Calculated properties

Q: What does DFT (PBEsol) give for orthorhombic TaWC$_2$ in #25?
A: The density of states N(E) averaged over approximately E$_F$ ± 0.2 eV is 0.617 states/eV per atom and the mean carrier speed at the Fermi energy is 3.669 10⁵ m/s.